Simulation summary

With r²SCAN, we obtain for orthorhombic lanthanum tantalate (Pbcm, no. 57) a density of 7.67 g cm⁻³, a decomposition energy (negative if stable) of 19 meV per atom and a cohesive energy Ec of 7.38 eV/atom.
Calculations on monoclinic Cu₁₀Hg₃Zn₂Sn₅S₂₀ (C2, no. 5) with r²SCAN yield a density of 5.22 g cm⁻³, a decomposition energy (negative if stable) of 8 meV per atom and a cohesive energy Ec of 3.43 eV/atom.
Calculations on La12MgNi6 (Im-3) with r2SCAN+rVV10 yield a density of 6.44 g cm⁻³, a decomposition energy (negative if stable) of -8 meV per atom, a cohesive energy Ec of 4.52 eV/atom and a Fermi-level density of states of 0.95 per eV per atom.
With r2SCAN+rVV10, we obtain for USnTe4 (Imm2) a density of 7.14 g cm⁻³, a decomposition energy (negative if stable) of 31 meV per atom and a cohesive energy Ec of 3.85 eV/atom.
Calculations on Rb3YF6 (Fm-3m) with r2SCAN+rVV10 yield a density of 3.56 g cm⁻³, a decomposition energy (negative if stable) of 84 meV per atom and a cohesive energy Ec of 4.75 eV/atom.
With r²SCAN, we obtain for orthorhombic Bi₂GeO₅ (Cmc2₁, no. 36) a density of 8.09 g cm⁻³, a decomposition energy (negative if stable) of 9 meV per atom and a cohesive energy Ec of 4.36 eV/atom.
Calculations on monoclinic Cu₂CdGeTe₂Se₂ (C2, no. 5) with r2SCAN+rVV10 yield a density of 5.92 g cm⁻³, a decomposition energy (negative if stable) of 21 meV per atom and a cohesive energy Ec of 3.29 eV/atom.
Calculations on monoclinic MgZr₅N₆ (C2/m, no. 12) with r²SCAN yield a density of 6.62 g cm⁻³, a decomposition energy (negative if stable) of 17 meV per atom, a cohesive energy Ec of 6.75 eV/atom and a Fermi-level density of states of 0.26 per eV per atom.